Simulation summary

| compound | symmetry | case | theory | remark | result |
|---|---|---|---|---|---|
| Cd4Cs3O2RbSe4 | P1, #1 | - | SevenNet-0 (machine-learned potential) | - | formation energy -0.99 eV per atom |
| orthorhombic-II hafnium(IV) oxide | - | Gd on the Hf site (Gd_Hf), 1-in-8 replacement | GGA-PBEsol | doubtful | net spin moment of the cell 6.387 μB; largest spin moment on one atom 6.794 μB |
| Ga3SiCP2N | Pm | - | r2SCAN meta-GGA | - | hole mass (harmonic mean over directions) 0.383 m_e; shear modulus (Hill average) 88.36 GPa; Young's modulus (Hill average) 216.9 GPa; energy of mixing from Ga3SiCN3 and Ga3SiCP3 in the Pm structure 88.32 meV/atom; Poisson's ratio (Hill average) 0.227; Vickers hardness (empirical estimate) 13.34 GPa |
| (001)-oriented MoTa5W6 surface | Immm, #71 | d_slab = 20.3 Å | GGA-PBEsol | - | surface energy 3.21 J/m² |